Calculated properties

PdSe<sub>2</sub>I<sub>6</sub> in #2 / r²SCAN+rVV10 / net magnetic moment: 0.00 μB per atom
LuIn<sub>3</sub> in #221 / DFT-r2SCAN / net magnetic moment: 0.00 μB per atom
RbCaAs in P4/nmm / r²SCANh / net magnetic moment: 0.00 μB per atom
Zr<sub>2</sub>OsCu in #225 / DFT-r2SCAN / net magnetic moment: 0.00 μB per atom
Tl<sub>2</sub>CoPtF<sub>6</sub> in #123 / r²SCAN+U / net magnetic moment: 0.00 μB per atom
CaEuS<sub>2</sub> in #123 / DFT-r2SCAN / net magnetic moment: 1.75 μB per atom
GdW<sub>2</sub>N<sub>4</sub> in #7 / DFT-r2SCAN / net magnetic moment: 0.00 μB per atom
ordered Mg<sub>0.5</sub>Zn<sub>0.5</sub>Te in #122 / r²SCAN+rVV10 / net magnetic moment: 0.00 μB per atom
CoMn<sub>2</sub>F<sub>6</sub> in #58 / r²SCAN+U / net magnetic moment: 0.00 μB per atom
LiUNbO<sub>6</sub> in #14 / r²SCAN+U / net magnetic moment: 0.00 μB per atom
LiGaSe<sub>2</sub> in #92 / r²SCAN+rVV10 / net magnetic moment: 0.00 μB per atom
Ge<sub>2</sub>Sb<sub>2</sub>Te<sub>3</sub>Se<sub>2</sub> in #164 / r²SCAN+D4 / net magnetic moment: 0.00 μB per atom